Calculated properties

Formula & Space group & Case & Theory & Remark & Result \\
\hline
MgAgSn & F-43m & - & PBEsol & - & lowest zone-center optical phonon frequency (negative if imaginary) 140.5 cm⁻¹ \\
La2CoAg & P21/m & (010)-oriented surface, 6.7 Å thin film & PBEsol & - & density of states within about 0.2 eV of the Fermi energy 0.722 states/eV per atom \\
Zr2Ti5NiSi8 & Pm & point defect O_i⁰, simulation box of 32 atoms & HISS & - & density of states within about 0.4 eV of the Fermi energy 0.307 states/eV per atom \\
Ta2NbW4 & Cm & neutral Nb-on-Ta antisite (14-fold site), 28-atom cell, from the pure elements & HSE06 & doubtful: it includes the strain energy of another functional's geometry & defect formation enthalpy ΔH_f 0.03 eV \\
Ge2SnF8 & C2/m & sheet, 2 layers & optB88-vdW & - & effective mass of electrons 0.99 m_0 \\
YIrPtSi2 & P4/nmm & point defect V_Si⁰ (4-fold site), 40-atom simulation cell, with respect to the elemental phases & r²SCAN & - & defect formation enthalpy ΔH_f 1.27 eV \\
Zr8C5N3 & R-3m & Cl substituting for N, 1 in 6 & r²SCAN & doubtful & substitutional energy 3.10 eV \\
trigonal K2GeF6 & - & point defect V_F⁰, 27-atom simulation cell, with respect to the elemental phases & vdW-DF-cx & doubtful: it includes the strain energy of another functional's geometry & defect formation enthalpy ΔH_f 4.85 eV \\
Ba4HfRu3O12 & R-3m & - & MACE-MPA-0 (machine-learned potential) & - & mean atomic volume 14.5 Å³/atom \\
BaMo2F8 & Immm & - & HSE06 & not the ground state & computed E_g 3.47 eV \\
Li5Cu & Amm2 & - & HISS & doubtful: it relaxed to a cell whose proportions differ from the given one's by over 8% & density of states within about 0.4 eV of the Fermi energy 0.327 states/eV per atom \\
Au3InBi2 & Cmcm & - & PBEsol & - & ΔE_f -0.12 eV atom⁻¹ \\
WIr2Al & P4/mmm & - & PET-MAD-S 1.6 (machine-learned potential) & without LO-TO splitting & ω_max(Γ) 346 cm⁻¹ \\
Zr2WSi2 & P4/mbm & point defect V_W⁰, 30-atom simulation cell, with respect to the elemental phases & PET-OMAD-S (machine-learned potential) & - & defect formation enthalpy ΔH_f 1.78 eV \\
zincblende BeSe & F-43m & point defect Sn_Be, 1/16 substitution & HSE06 & - & cell parameter a 5.245 Å; average distance from the dopant site to its 4 nearest neighbors 2.746 Å; change in cell volume per atom 6.013 % \\
RbK3C4O4 & Amm2 & - & HSE06 & doubtful: the cell and its end members may not have kept one structure & alloy formation enthalpy from the I4/mmm parent compounds KCO and RbCO 4.880 meV atom⁻¹ \\